Simulation summary

With MACE-MPA-0 (machine-learned potential), we obtain for Nb8Ni3Pt (C2/m) a speed of sound (shear waves, polycrystal) of 2.048 km/s and a Debye temperature from elastic constants of 273.4 K.

Calculations on GaAlS3 (Pnma) with PBEsol yield a speed of sound (shear waves, polycrystal) of 2.787 km/s and a Debye temperature from elastic constants of 336.8 K.